crystal & symmetry & theory & bulk modulus B [GPa] \\
\hline
trigonal Mg4Sn2Te3I6 & P-3m1, no. 164 & r2SCAN+rVV10 & 22 \\
monoclinic CsAlGeO4 & P2_1, no. 4 & r²SCAN & 46 \\
SrC2-II & C2/c & r²SCAN & 48 \\
Sc2GaTe & Cmcm & r²SCAN & 67 \\
Ti2AlGeSbTe & P-4m2 & r²SCAN & 87 \\
rhombohedral Pt3Te2 & R-3m, no. 166 & r2SCAN+rVV10 & 64 \\
BaAl3O(BO3)3 & P213 & r²SCAN & 17 \\
Ni9Be3Si4 & Pm-3m & r²SCAN & 223 \\
hexagonal Sc3HfZrCN4 & P6_3mc, no. 186 & r²SCAN & 222 \\
orthorhombic TlBaI3 & Pnma, no. 62 & r²SCAN & 14 \\
tetragonal gadolinium hydride oxide (GdHO) & P4/nmm, no. 129 & r²SCAN & 94 \\
Gd8Hf8O27 & P-4m2 & r²SCAN & 167 \\
angelellite (Fe4O3(AsO4)2) & - & r²SCAN & 130 \\
Y2Ru3Ir & R-3m & r²SCAN & 180 \\
tetragonal MgSc2SnN4 & I4/mmm, no. 139 & r²SCAN & 194 \\
MoBe2 & Fd-3m & PBEsol & 209 \\
tetragonal Zr3Ti4Al13 & P4/mmm, no. 123 & r²SCAN & 112 \\
rhombohedral Ac3MgIr & R3m, no. 160 & r2SCAN+rVV10 & 45 \\
orthorhombic TiSn3O5 & Pmc2_1, no. 26 & r²SCAN & 41 \\
orthorhombic Ag2SiTe2Se & Cmc2_1, no. 36 & r2SCAN+rVV10 & 49 \\
CuPt2O3 & Cccm & r²SCAN & 191 \\
tetragonal ordered MgIn0.25Ga1.75Te4 & P-4, no. 81 & r²SCAN & 31 \\
tetragonal Cs3In2AlTe6 & I4/mcm, no. 140 & r2SCAN+rVV10 & 20 \\
monoclinic ordered Cd1.5Zn3.5Cl8 & Pm, no. 6 & r2SCAN+rVV10 & 19 \\
CsBaBiTeO6 & P4/nmm & r²SCAN & 68 \\
hexagonal K2Sc6Se6S3 & P6_3/mcm, no. 193 & r²SCAN & 46 \\
monoclinic Pr2Co2Al & C2/c, no. 15 & r²SCAN & 66 \\
HfNi2Pt & Cmcm & r²SCAN & 215 \\
cubic Ta4C3N & Pm-3m, no. 221 & r²SCAN & 344 \\
triclinic Na26GaNb7O32 & P1, no. 1 & r²SCAN & 73 \\
rhombohedral Zr15Ag2Hg2Sb & R-3c, no. 167 & r2SCAN+rVV10 & 111 \\
rhombohedral zirconium(I) chloride (ZrCl) & R-3m, no. 166 & r2SCAN+rVV10 & 44 \\